{"formula": "Ge₄S₄Te₃Se", "case": "ultrathin sheet", "xc": "LDA", "nearest-neighbor distance averaged over all atoms [Å]": 2.505, "geometric thickness (center to center of the outermost atoms) [Å]": 3.274, "lattice parameter a [Å]": 6.980, "mean first-shell distance ⟨R⟩ for the Ge site [Å]": 2.531}
{"formula": "ZrTiSi2", "sg": "Pmn21", "xc": "PBEsol", "lattice parameter a [Å]": 3.702, "b [Å]": 6.697, "length of lattice vector c [Å]": 5.139, "crystallographic density D_x [g/cc]": 5.090, "nearest-neighbor distance averaged over all atoms [Å]": 2.526, "minimum distance from Si to its nearest neighbors [Å]": 2.428}
{"formula": "MgZn₂O₃", "sg": "P3m1", "case": "(10-10) in-plane biaxial strain of +1.5%", "xc": "PBEsol", "length of lattice vector c [Å]": 15.75, "crystallographic density D_x [g/cc]": 4.674, "nearest-neighbor distance averaged over all atoms [Å]": 1.980, "minimum distance from Zn to its nearest neighbors [Å]": 1.983, "distance from Zn to its farthest first-shell neighbor [Å]": 1.996, "ε_⊥ (normal to the (10-10) plane) [%]": -1.612}
{"formula": "Ba₃FeN₃", "sg": "P6₃/m", "case": "(0001) in-plane biaxial strain of -4.5%", "xc": "MACE-MPA-0 (machine-learned potential)", "energy relative to the unstrained structure [meV per atom]": 27.58, "mean biaxial stress (tension positive) [GPa]": -4.844}
{"formula": "AlInGa₂S₆", "sg": "R3", "case": "uniaxial strain ε = +1.5% along [11-20]", "xc": "PBE+D3", "orientationally averaged effective hole mass (harmonic average) [m_e]": 0.640, "energy relative to the unstrained structure [meV per atom]": 1.310, "longitudinal stress in uniaxial tension (+) or compression (−) [GPa]": 1.451}
{"formula": "Ti₃Nb₂N₅", "sg": "R-3m", "case": "(10-10) in-plane biaxial strain of -3.6%", "xc": "PW91", "density of states within about 0.2 eV of the Fermi energy [states/eV per atom]": 0.411}
{"formula": "YHfFe₄", "sg": "F-43m", "xc": "PET-OMat-S (machine-learned potential)", "average volume per atom [Å³/atom]": 14.8}
{"formula": "Pb₃CdTe₄", "sg": "Imma", "xc": "LDA", "theoretical E_g [eV]": 0.00}
{"formula": "wurtzite AlN", "sg": "P63mc", "xc": "GW (G0W0 from PBE)", "theoretical E_g [eV]": 5.98, "experimental value": "band gap = 6.1 eV"}
{"formula": "CaSrSn₂O₆", "sg": "P4/mmm", "xc": "SCAN", "remark": "doubtful", "orientationally averaged effective hole mass (harmonic average) [m_e]": 1.032}
{"formula": "CaPd₂ZrSn₂", "sg": "R3m", "xc": "PBE", "heat of formation [eV/atom]": -0.68}
{"formula": "ordered Sn₁.₅Si₀.₅C", "sg": "P3m1", "case": "pressurized to 8 GPa", "xc": "rVV10", "average volume per atom [Å³/atom]": 17.7}
{"formula": "Li₂Fe₃TeO₈", "sg": "P6₃mc", "case": "(0001) in-plane biaxial strain of +1.5%", "xc": "MACE-MPA-0 (machine-learned potential)", "energy relative to the unstrained structure [meV per atom]": 3.232, "mean biaxial stress (tension positive) [GPa]": 3.024}
{"formula": "CuSe", "sg": "P6₃mc", "xc": "MACE-MPA-0 (machine-learned potential)", "total-energy difference E − E_P63/mmc [meV per atom]": 3.55}
{"formula": "HfWN2", "sg": "P-6", "case": "+1.6% biaxial strain in the (0001) plane", "xc": "SevenNet-l3i5 (machine-learned potential)", "average volume per atom [Å³/atom]": 12.0}
{"formula": "Mg6ZnS7", "sg": "R-3m", "xc": "PBEsol", "orientationally averaged effective hole mass (harmonic average) [m_e]": 0.863}